Simulation summary

the reaction CH3CH(CH3)OH* → CH3CH(CH3)O* + H* on Ir(111) precovered with 2.9 PF3 per nm², 1.03 nm² cell; rev-vdW-DF2 (remark: this method missed its lab check on clean surfaces' barriers); ETS − EIS, with the adsorbed reactant as initial state 0.74 eV; ΔΔE_TS (covered − clean, each vs. gas phase) -0.04 eV
gallium monophosphide (GaP), rhenium-on-gallium substitution, spin state with total moment 0 μB for defect charge 0 and 1 μB for defect charge -1; r2SCAN (remark: from an extrapolated curve; such barriers missed their lab check, and real ones can be far lower); classical electron trapping barrier from configuration-coordinate potential energy curves, defect charge 0 before capture 0.06 eV
monoclinic (P21/c) ZrO2 with Ga on 12.5% of the cation sites and compensating vacancies on 3.12% of the O sites, clamped to the polar phase's (111) plane at 0% biaxial strain, in its own lowest orientation, one quasi-random Zr28Ga4O62 cell; r2SCAN+rVV10 (remark: the monoclinic phase is strongly distorted); mean BEC of Ga 3.42 e; mean BEC of Zr 5.28 e; mean BEC of O -2.61 e
ordered Sc0.125Al0.875N (Cm), palladium-on-scandium substitution, atomically ordered alloy; r2SCAN; r_min(Pd–N), charge state q = -1 2.13 Å; off-centre displacement of the Pd atom at charge -1 0.10 Å; r_min(Pd–N), charge state q = -2 2.13 Å; off-centre displacement of the Pd atom at charge -2 0.43 Å; r_min(Pd–N), charge state q = -3 2.15 Å; off-centre displacement of the Pd atom at charge -3 0.51 Å
sphalerite-type AlN with Ga and La occupying 16.7% and 16.7% of the cation sublattice, respectively, zero pressure, one Al32Ga8La8N48 SQS; r2SCAN+rVV10 (remark: not checked against measurements; sensitive to the k-mesh or electronic state); energy difference from the wurtzite phase, E − E_wurtzite 26.5 meV per formula unit
gas-phase insertion reaction of SiCl2 with RuCl2(CO)3 giving Ru(SiCl3)Cl(CO)3; transition-state theory with Eckart tunneling on PBE0-D3(BJ)//ωB97X-D3(BJ) (ωB97X-V for some structures) (remark: the same calculation in ωB97M-V missed its lab check on rates; in ωB97M-V at 300 °C it's limited by collisions, so only an upper bound; overstated, as the saddle lies below the reactants; may be far slower at low pressure); log10 rate constant (cm3 molecule-1 s-1, 100 °C, high-P limit) -9.6; log10 rate constant (cm3 molecule-1 s-1, 200 °C, high-P limit) -9.5; log10 rate constant (cm3 molecule-1 s-1, 300 °C, high-P limit) -9.5; log10 rate constant (cm3 molecule-1 s-1, 400 °C, high-P limit) -9.5
indium gallium oxide (amorphous, 2 In per 1 Ga), In atom (bonded to 5 O; 3.54 Å from the defect) at interstitial H (charge +1; as a hydroxyl; nearest metals In at 2.5 Å, In at 2.5 Å, In at 2.8 Å, In at 3.0 Å and In at 3.1 Å); HSE06 on r2SCAN geometries (remark: such values missed their lab check, which had only other elements; a learned potential made the glass); ¹¹⁵In nuclear quadrupole coupling constant (C_Q) 260 MHz
monoclinic hafnium(IV) oxide, silver-on-hafnium substitution, charge 0, spin 1/2, about C1 symmetry, nucleus: Ag with 4 O at 1.94 to 2.01 Å, part of the defect, 3.0 Å from the atom with the most spin; PBEsol on HSE06 geometries (remark: transition-metal guests' couplings missed their lab check); a_iso(¹⁰⁷Ag) -1.44 MHz; anisotropic ¹⁰⁷Ag hyperfine constant b (A∥ = a + 2b) -0.60 MHz
one Zr adatom at the A step of Al(111), the step with a square microfacet; RPBE (remark: the same calculation in r2SCAN+rVV10 missed its lab check on barriers; the adatom is metastable, as it's lower once it enters or rearranges the surface); activation energy for adatom hopping on the upper terrace 0.092 eV; hopping activation energy along the base of the step 0.252 eV; step-edge crossing barrier for a downward hop, referenced to the adatom at the upper edge 1.174 eV; EES (hopping), descent saddle relative to terrace saddle 1.082 eV; step-descent barrier by exchange, from the upper step edge 0.130 eV; ES barrier for descent by exchange, E_saddle(step) − E_saddle(terrace) 0.038 eV
interstitial F at the coincidence interface of Si-terminated CoSi2(111) with two sheets of graphene, one solute per 1.10 nm² of interface, 3:7 surface-cell match, rotation angle 10.9°, graphene under 0.1% and 0.1% in-plane strain; r2SCAN+rVV10 (remark: not checked against measurements; an idealized interface, with no sites tried inside the graphene); free-surface segregation energy from its most stable form, which pushes one Co off its site into an interstice, in bulk CoSi2 (negative if bound) (solute on the CoSi2 fracture surface) -3.17 eV
zinc blende boron nitride, nickel-on-boron substitution, charge 0, spin 3/2, about Td symmetry, nucleus: B with 4 N at 1.53 to 1.58 Å, 2.6 Å from the atom with the most spin, mean of 12 alike; HSE06 (remark: the sign means little, as η is near 1); ¹¹B quadrupolar coupling constant CQ 0.22 MHz; η 0.92
aluminium nitride (AlN), silicon-on-aluminum substitution paired with a lithium-on-aluminum substitution, charge 0, C1 symmetry, local vibrational mode: the highest of 2, mainly a stretch of N-Si; RPBE at r2SCAN's lattice (remark: may lie within the host's longitudinal optical band); harmonic vibrational frequency 909 cm⁻¹
gaseous ZrOI, name: iodooxozirconium; G0W0@ωB97X-D3(BJ)//ωB97X-D3(BJ) (remark: not checked against measurements); binding energy of occupied level 1, counted from the highest, with levels of like energy grouped 7.1 eV; binding energy of occupied level 2, counted from the highest, with levels of like energy grouped 9.5 eV; binding energy of occupied level 3, counted from the highest, with levels of like energy grouped 9.7 eV; binding energy of occupied level 4, counted from the highest, with levels of like energy grouped 10.5 eV; binding energy of occupied level 5, counted from the highest, with levels of like energy grouped 11.5 eV; binding energy of occupied level 6, counted from the highest, with levels of like energy grouped 11.7 eV
reaction HfCp2(NH)* → HfCp2N* + H* on Hf/N-terminated HfN(100); rev-vdW-DF2; dTS(N-H), breaking bond 1.46 Å; rigid-slab imaginary frequency at the first-order saddle point, given as a positive number 1313 cm⁻¹; net Bader charge on the adsorbate in the activated complex -0.96 e; ZPE correction to Ea,fwd -0.11 eV
4H-SiC (P63mc), Cl on C's site next to vanadium (V, which isn't a vacancy) on Si's site, 4H polytype, charge 0, spin 1, on the quasi-cubic site of C and the quasi-cubic site of Si, about Cs symmetry, nucleus: C with 3 Si at 1.84 Å and 1 V at 1.98 Å, 1.98 Å from the atom with the most spin, mean of 3 alike; HSE06; smallest-magnitude principal value of the ¹³C hyperfine tensor -7.76 MHz; A(¹³C) principal value (second largest in magnitude) -11.7 MHz; largest-magnitude principal value of the ¹³C hyperfine tensor -13.0 MHz; core polarisation term of the ¹³C isotropic HFCC 1.39 MHz
gas-phase dissociative ionization e⁻ + GeMe2(NMe2) → GeMe(NMe2)⁺ + CH3 + 2 e⁻; CCSD(T)//ωB97X-D3(BJ) (remark: not checked against measurements); 0 K thermochemical limit for the reaction 9.31 eV
bare Rh(111), surface Rh atom (bonded to 9 Rh, and to Si of the adsorbate; level with the adsorbate-free surface's top heavy atom; one of 2 alike) beside the adsorbed product of the step SiH2Cl* → SiH2* + Cl* (earlier: SiH2Cl2 dissociates at its bond to Cl), coverage 1.01 per nm²; PBEsol ΔSCF on r2SCAN+rVV10 geometries (remark: its lab check passed, but had no case like this; the product may have lower forms); Rh 3d5/2 core-level binding energy relative to EF (calibrated against one experimental peak) 306.86 eV; Rh 3d5/2 core-level shift with respect to the substrate line -0.35 eV
excess boron atom in a-Ru50Ta50, average over simulation cells, zero-point energy not included; r2SCAN (remark: not checked against measurements; a learned potential made the glass); solution energy per atom at the lowest-energy site, referenced to α-rhombohedral B -1.30 eV
Ti(N(CH3)2)3Cp adsorbed on Si-terminated C54-TiSi2(111) precovered with 7.7 CH3 per nm², surface cell area 1.82 nm²; r2SCAN+rVV10//rev-vdW-DF2 (remark: the same calculation in rev-vdW-DF2 missed its lab check on clean surfaces); energy of formation from gaseous Ti(N(CH3)2)3Cp -0.73 eV
polar orthorhombic (Pca21) HfO2 with Be on 3.12% of the cation sites and compensating vacancies on 1.56% of the O sites, Hf31BeO63 SQS supercell, one configuration, matched to the polar phase's (111) plane at +2% biaxial strain, own lowest-energy orientation; r2SCAN (remark: not checked against measurements); shortest cell edge in the pseudocubic setting 5.073 Å; second-longest pseudocubic lattice parameter 5.090 Å; longest edge of the pseudocubic cell 5.296 Å
TiN (100) (bare starting surface, added fluorine coverage 2.8 nm⁻²), recoil ejection of TiF from the surface, single trajectory, recoil energy 8.526 eV, whole TiF group kicked along the outward surface normal, 5 Ti–N bonds to the surface, group's Ti atom 1.82 Å below the topmost atom, 0.71 nm² cell, 0 K; r2SCAN molecular dynamics; sphere-integrated magnetic moment on the TiF fragment after 10.35 fs 0.00 Bohr magnetons; sphere-integrated magnetic moment on the TiF fragment after 22.29 fs 0.71 Bohr magnetons; sphere-integrated magnetic moment on the TiF fragment after 35.94 fs 1.24 Bohr magnetons; sphere-integrated magnetic moment on the TiF fragment after 55.16 fs 1.66 Bohr magnetons; sphere-integrated magnetic moment on the TiF fragment after 77.61 fs 1.82 Bohr magnetons; sphere-integrated magnetic moment on the TiF fragment after 111.3 fs 1.92 Bohr magnetons
diamond (carbon), carbon self-interstitial paired with a germanium substitutional, energetically preferred configuration in each charge state; HSE06 (remark: the spin is unsure); ε(+1/0) − Ev 0.93 eV; dε(+1/0)/dP, referenced to the VBM 1 meV/GPa; pressure coefficient of the energy separation from the (+1/0) level up to the CBM 4 meV/GPa
zirconium disilicide (ZrSi2) (Cmcm), diffusion of interstitial chlorine, equilibrium site Cl in place of an ejected Si, saddle of highest energy on the (010) in-plane path, Cl with 2 nearest Zr and 8 nearest Si, host Si moved off lattice sites; r2SCAN (remark: rough, from a coarse k-mesh); V_rel 24.9 Å³
rock salt Al0.75Sc0.25N with As on 8.33% of the anion sites, zero pressure, one Al36Sc12N44As4 SQS; r2SCAN (remark: the same calculation in r2SCAN+rVV10 missed its lab check); energy difference from the wurtzite phase, E − E_wurtzite 341.6 meV per formula unit